Computed values

We ran r2SCAN on NpCuKS3 [Cmcm, no. 63] and found that its saturation magnetization is 0.24 T.
We ran r2SCAN on the 193Ir Mössbauer spectrum of Mg4IrCu [I422] and found that its Ir isomer shift relative to Ir metal is 0.51 mm/s.
We ran r²SCAN+U on cubic double perovskite CrSr2SbO6 and found that its E_hull is 8 meV/atom, its crystallographic density D_x is 6.02 g/cc and its spin-orbit-corrected formation energy per atom is -2.606 eV per atom.
When HfZr2O [Pnna] is calculated with r2SCAN, the V/N is 17.8 Å³ per atom.
When Y2BaGeN4 [Cmcm, no. 63] is calculated with r2SCAN, the a-axis hole effective mass is 0.49 m₀, the m_h* along b is 20 m₀ and the c-axis hole effective mass is 36 m₀.
We ran r2SCAN on In4Mg4Sr3 [Immm, no. 71] and found that its V/N is 29.3 Å³ per atom.
We ran r2SCAN on AlInLa6 [P4/mmm, no. 123] and found that its In 5p orbital occupancy per atom is 2.1, its normalized first moment of the occupied In 5p projected density of states about E_F is -1.21 eV, its Al 3p orbital occupancy per atom is 2.1 and its normalized first moment of the occupied Al 3p projected density of states about E_F is -1.18 eV.
We ran r²SCAN+U on FrCrF5 [Pnma] and found that its ΔE_f is -2.87 eV per atom.